First-principles data

formula, symmetry, system, theory, frequency at which the normalised accumulated lattice thermal conductivity reaches 50% [cm^-1], frequency at which the normalised accumulated lattice thermal conductivity reaches 90% [cm^-1]
monoclinic NiGa2CrO6, C2/c, at a temperature of 300 K, r2SCAN+U, 70, 176
Zr2Pt2GaSb, I-42d, at 600 K, r2SCAN meta-GGA, 56, 116
hexagonal BaCuP, P-6m2, at a temperature of 600 K, r2SCAN meta-GGA, 53, 109
rhombohedral zinc oxide, R3m, at a temperature of 300 K, r2SCAN meta-GGA, 73, 162
monoclinic EuTiO3Cl, C2/m, at a temperature of 600 K, r2SCAN meta-GGA, 59, 293
orthorhombic AlWO4, Cmmm, at a temperature of 300 K, r2SCAN+U, 98, 304
orthorhombic Rb3TaS4, Pnma, at a temperature of 300 K, r2SCAN+rVV10, 25, 80
Ba4RhSbO8, Cmmm, at 600 K, r2SCAN meta-GGA, 52, 303
monoclinic Mg3Nb2O8, C2/m, at a temperature of 600 K, r2SCAN meta-GGA, 79, 253
aragonite-type praseodymium borate, -, at a temperature of 300 K, r2SCAN meta-GGA, 68, 230
cubic LiScPdGe, F-43m, at a temperature of 600 K, r2SCAN meta-GGA, 66, 121
monoclinic La3SbO3, C2/m, at a temperature of 600 K, r2SCAN meta-GGA, 45, 131